DFT results

compound & system & method & remark & QCC C_Q for Zn-67 [MHz] \\
\hline
amorphous InGaZnO4 (cooled at 3 K/ps) & Zn atom (bonded to 4 O; 3.44 Å from the defect) at an O vacancy (charge 0; the missing O was bonded to 1 In, 1 Ga and 1 Zn; nearest metals Ga at 1.5 Å, Zn at 1.8 Å, In at 1.8 Å, In at 3.4 Å and Zn at 3.4 Å) & LAK on r2SCAN geometries & such values missed their lab check; a learned potential made the glass; the sign means little, as η is near 1 & 20.8 \\